r²SCAN+D3(BJ)-ATM gives Zr₂O(001) surface (space group P4₂/mnm, tetragonal) (4.9-Å-thick slab) an electron work function of 3.32 eV. DFT (PBEsol) predicts that VHf₂C₃(001) surface (space group I4/mmm, tetragonal) (13.3-Å-thick slab) has an electron work function of 3.70 eV. DFT (PBEsol) gives the (11-20) surface of LaHfAu2Ga2 (space group P-6m2) (8.9 Å film) an electron work function of 4.27 eV. DFT (PBEsol) predicts that Fe₂GeO₅(001) surface (space group Cmcm, orthorhombic) (9.4-Å-thick slab) has an electron work function of 5.74 eV.